Simulation summary

compound & space group & functional & result \\
\hline
AcH₂At & P3̄m1, no. 164 & r2SCAN+rVV10 & Ac 6d orbital occupancy per atom 1.9; mean energy of the filled actinium 6d states measured from the valence band edge -2.03 eV; Ac 5f orbital occupancy per atom 0.4; mean energy of the filled actinium 5f states measured from the valence band edge -1.42 eV; H 1s orbital occupancy per atom 1.1; mean energy of the filled hydrogen 1s states measured from the valence band edge -2.05 eV \\
α-NH₄B₅O₆(OH)₄·2H₂O & - & r2SCAN+rVV10 & electron density-of-states effective mass 0.59 m0; effective density of states in the conduction band at room temperature 1.1e+19 cm⁻³; energy difference between the first and second conduction bands 0.85 eV; valence-band hole effective mass 19 m0; hole density-of-states effective mass 12 m0; N_V (300 K) 1e+21 cm⁻³ \\